First-principles data

Calculations on ScNi2Al (space group Fm-3m) with PBEsol, quasi-harmonic to first order yield a mean linear CTE (300–1000 K, PBEsol) of 13.5 10⁻⁶/K, an orientationally averaged linear TEC α at T = 300 K (GGA-PBEsol) of 12.6 10⁻⁶/K and a thermodynamic Gruneisen parameter γth from PBEsol at T = 300 K of 1.85.